Computed values

We ran r²SCAN on C36 ScFe2 and found that its intraband plasma frequency is 2.84 eV, its root-mean-square Fermi velocity is 2.75 ×10⁵ m/s, its bulk resistivity × electron mean free path is 20.4 ×10⁻¹⁶ Ω m² and its charge-current spin polarization Pj is 47 %. We ran r²SCAN on Mn2NiGaC (P4/mmm) and found that its intraband plasma frequency is 2.34 eV, its root-mean-square Fermi velocity is 2.33 ×10⁵ m/s, its bulk resistivity × electron mean free path is 24.8 ×10⁻¹⁶ Ω m², its lowest free-carrier plasma energy is 1.84 eV, its max. plasma freq. is 2.55 eV and its resistivity scaling figure of merit ρλ for the best axis is 22.4 ×10⁻¹⁶ Ω m². When Rb2CrSe3 (No. 63) is calculated with r2SCAN+rVV10, the intraband plasma frequency is 1.05 eV, the root-mean-square Fermi velocity is 1.89 ×10⁵ m/s, the bulk resistivity × electron mean free path is 90.4 ×10⁻¹⁶ Ω m², the lowest free-carrier plasma energy is 0.68 eV, the max. plasma freq. is 1.44 eV and the resistivity scaling figure of merit ρλ for the best axis is 51.7 ×10⁻¹⁶ Ω m². We ran r²SCAN on SrIr2In9 (No. 191) and found that its intraband plasma frequency is 2.92 eV, its root-mean-square Fermi velocity is 6.87 ×10⁵ m/s, its bulk resistivity × electron mean free path is 41.5 ×10⁻¹⁶ Ω m², its lowest free-carrier plasma energy is 2.68 eV, its max. plasma freq. is 3.36 eV and its resistivity scaling figure of merit ρλ for the best axis is 32.7 ×10⁻¹⁶ Ω m². When La2AuGe3 (No. 12) is calculated with r²SCAN, the intraband plasma frequency is 2.58 eV, the root-mean-square Fermi velocity is 3.47 ×10⁵ m/s, the bulk resistivity × electron mean free path is 27.7 ×10⁻¹⁶ Ω m², the lowest free-carrier plasma energy is 2.27 eV, the max. plasma freq. is 2.92 eV and the resistivity scaling figure of merit ρλ for the best axis is 22.1 ×10⁻¹⁶ Ω m². When Ir2ZrIn (No. 47) is calculated with r²SCAN, the intraband plasma frequency is 5.06 eV, the root-mean-square Fermi velocity is 8.34 ×10⁵ m/s, the bulk resistivity × electron mean free path is 16.3 ×10⁻¹⁶ Ω m², the lowest free-carrier plasma energy is 2.30 eV, the max. plasma freq. is 7.06 eV and the resistivity scaling figure of merit ρλ for the best axis is 8.38 ×10⁻¹⁶ Ω m². We ran r²SCAN on Ca2RuPt3Ge4 (No. 115) and found that its intraband plasma frequency is 4.08 eV, its root-mean-square Fermi velocity is 5.46 ×10⁵ m/s, its bulk resistivity × electron mean free path is 17.4 ×10⁻¹⁶ Ω m², its lowest free-carrier plasma energy is 2.85 eV, its max. plasma freq. is 4.57 eV and its resistivity scaling figure of merit ρλ for the best axis is 13.8 ×10⁻¹⁶ Ω m². We ran r²SCAN on La2MnZnC (P4/mmm) and found that its intraband plasma frequency is 2.54 eV, its root-mean-square Fermi velocity is 2.71 ×10⁵ m/s, its bulk resistivity × electron mean free path is 22.6 ×10⁻¹⁶ Ω m², its lowest free-carrier plasma energy is 1.89 eV, its max. plasma freq. is 2.80 eV and its resistivity scaling figure of merit ρλ for the best axis is 18.9 ×10⁻¹⁶ Ω m². When W3B (No. 63) is calculated with r²SCAN, the intraband plasma frequency is 4.27 eV, the root-mean-square Fermi velocity is 4.38 ×10⁵ m/s, the bulk resistivity × electron mean free path is 12.6 ×10⁻¹⁶ Ω m², the lowest free-carrier plasma energy is 3.78 eV, the max. plasma freq. is 5.11 eV and the resistivity scaling figure of merit ρλ for the best axis is 9.06 ×10⁻¹⁶ Ω m². We ran r²SCAN on Ca4MgAg5 (No. 123) and found that its intraband plasma frequency is 5.80 eV, its root-mean-square Fermi velocity is 6.96 ×10⁵ m/s, its bulk resistivity × electron mean free path is 11.7 ×10⁻¹⁶ Ω m², its lowest free-carrier plasma energy is 5.67 eV, its max. plasma freq. is 6.05 eV and its resistivity scaling figure of merit ρλ for the best axis is 11.0 ×10⁻¹⁶ Ω m². We ran r²SCAN on LaY2In2 (Cmcm) and found that its intraband plasma frequency is 2.45 eV, its root-mean-square Fermi velocity is 2.66 ×10⁵ m/s, its bulk resistivity × electron mean free path is 23.4 ×10⁻¹⁶ Ω m², its lowest free-carrier plasma energy is 1.29 eV, its max. plasma freq. is 2.94 eV and its resistivity scaling figure of merit ρλ for the best axis is 15.9 ×10⁻¹⁶ Ω m². We ran r²SCAN on MgAg4Ga4 (No. 12) and found that its intraband plasma frequency is 6.57 eV, its root-mean-square Fermi velocity is 9.48 ×10⁵ m/s, its bulk resistivity × electron mean free path is 11.4 ×10⁻¹⁶ Ω m², its lowest free-carrier plasma energy is 6.39 eV, its max. plasma freq. is 6.76 eV and its resistivity scaling figure of merit ρλ for the best axis is 11.0 ×10⁻¹⁶ Ω m².